[PET-OMAD-S (machine-learned potential)] YInN2 in Pmmn: ΔE relative to the Cmmm configuration = -20.34 meV/atom